Simulation summary

5-layer stack of InSe in AbbA BccB CaaC AbbA BccB stacking, sites lettered from the bottom, anions in capitals | LDA (remark: not checked against measurements) | interlayer distance between the facing atomic planes of layers 1 and 2 from the bottom 2.869 angstrom | interlayer distance between the facing atomic planes of layers 2 and 3 from the bottom 2.869 angstrom | interlayer distance between the facing atomic planes of layers 3 and 4 from the bottom 2.870 angstrom | interlayer distance between the facing atomic planes of layers 4 and 5 from the bottom 2.869 angstrom
5-layer stack of BN in Ab Ca Ac Ca Ac stacking, sites lettered from the bottom, anions in capitals | rev-vdW-DF2 (remark: not checked against measurements) | interlayer distance between the facing atomic planes of layers 1 and 2 from the bottom 3.268 angstrom | interlayer distance between the facing atomic planes of layers 2 and 3 from the bottom 3.271 angstrom | interlayer distance between the facing atomic planes of layers 3 and 4 from the bottom 3.271 angstrom | interlayer distance between the facing atomic planes of layers 4 and 5 from the bottom 3.284 angstrom
5-layer stack of WS2 in AbA CaC AcA CaC AcA stacking, sites lettered from the bottom, anions in capitals | LDA (remark: not checked against measurements) | interlayer distance between the facing atomic planes of layers 1 and 2 from the bottom 2.943 angstrom | interlayer distance between the facing atomic planes of layers 2 and 3 from the bottom 2.952 angstrom | interlayer distance between the facing atomic planes of layers 3 and 4 from the bottom 2.952 angstrom | interlayer distance between the facing atomic planes of layers 4 and 5 from the bottom 2.946 angstrom
5-layer MoS2 with AbA BcB AbA CaC AcA stacking, sites lettered from the bottom, anions in capitals | r2SCAN+rVV10 | interlayer distance between the facing atomic planes of layers 1 and 2 from the bottom 3.099 angstrom | interlayer distance between the facing atomic planes of layers 2 and 3 from the bottom 3.091 angstrom | interlayer distance between the facing atomic planes of layers 3 and 4 from the bottom 3.091 angstrom | interlayer distance between the facing atomic planes of layers 4 and 5 from the bottom 3.119 angstrom
parallel-stacked 3-layer WSe2 with an AbA BcB AbA sequence, sites lettered from the bottom, anions in capitals | LDA (remark: not checked against measurements) | interlayer distance between the facing atomic planes of layers 1 and 2 from the bottom 3.080 angstrom | interlayer distance between the facing atomic planes of layers 2 and 3 from the bottom 3.080 angstrom
a stack of WS2, MoS2 and WS2 (bottom to top) in AbA CaC AbA stacking, sites lettered from the bottom, anions in capitals, strained to a common lattice | rev-vdW-DF2 (remark: not checked against measurements) | interlayer distance between the facing atomic planes of layers 1 and 2 from the bottom 3.036 angstrom | interlayer distance between the facing atomic planes of layers 2 and 3 from the bottom 3.036 angstrom
stack of MoSe2, MoSe2 and WSe2 (bottom to top) in AbA CaC BcB stacking, sites lettered from the bottom, anions in capitals, strained to a common lattice | rev-vdW-DF2 (remark: not checked against measurements) | interlayer distance between the facing atomic planes of layers 1 and 2 from the bottom 3.155 angstrom | interlayer distance between the facing atomic planes of layers 2 and 3 from the bottom 3.167 angstrom
MoSe2 multilayer (N = 4) with the atomic-plane sequence AbA CaC AbA BcB, sites lettered from the bottom, anions in capitals | r2SCAN+rVV10 | interlayer distance between the facing atomic planes of layers 1 and 2 from the bottom 3.253 angstrom | interlayer distance between the facing atomic planes of layers 2 and 3 from the bottom 3.246 angstrom | interlayer distance between the facing atomic planes of layers 3 and 4 from the bottom 3.254 angstrom
4-layer stack of H-MoTe2 in AbA CaC AcA CbC stacking, sites lettered from the bottom, anions in capitals | LDA (remark: not checked against measurements) | interlayer distance between the facing atomic planes of layers 1 and 2 from the bottom 3.338 angstrom | interlayer distance between the facing atomic planes of layers 2 and 3 from the bottom 3.292 angstrom | interlayer distance between the facing atomic planes of layers 3 and 4 from the bottom 3.338 angstrom